{"compound": "ZrO2", "space_group": "Pca21", "system": "Ag on Zr's site", "method": "DFT-r2SCAN", "Ag–O nearest-neighbour bond length for charge +1 [Å]": 2.03, "off-center displacement of Ag (charge state +1) [Å]": 0.30, "Ag–O nearest-neighbour bond length for charge 0 [Å]": 2.03, "off-center displacement of Ag (charge state 0) [Å]": 0.26, "Ag–O nearest-neighbour bond length for charge -3 [Å]": 2.19, "off-center displacement of Ag (charge state -3) [Å]": 0.12}
{"compound": "sinoite (Si2ON2)", "system": "Ag at an interstitial site", "method": "DFT-r2SCAN", "Ag–O nearest-neighbour bond length for charge -1 [Å]": 2.27}
{"compound": "β-Ga2O3", "system": "Ag at an interstitial site", "method": "DD-RSH-CAM", "Ag–O nearest-neighbour bond length for charge +5 [Å]": 1.93, "Ag–O nearest-neighbour bond length for charge +4 [Å]": 1.97, "Ag–O nearest-neighbour bond length for charge +3 [Å]": 1.87, "Ag–O nearest-neighbour bond length for charge +2 [Å]": 1.95, "Ag–O nearest-neighbour bond length for charge +1 [Å]": 2.02}
{"compound": "bixbyite In2O3", "system": "In-site Ag, on the 24d site with 6 O neighbours at a mean 2.19 Å", "method": "DFT-HSE06", "Ag–O nearest-neighbour bond length for charge -1 [Å]": 2.12, "off-center displacement of Ag (charge state -1) [Å]": 0.12}
{"compound": "o-HfO2", "space_group": "Pca21, orthorhombic", "system": "Ag at an interstitial site", "method": "DFT-HSE06", "remark": "this charge state isn't settled", "Ag–O nearest-neighbour bond length for charge -3 [Å]": 2.31}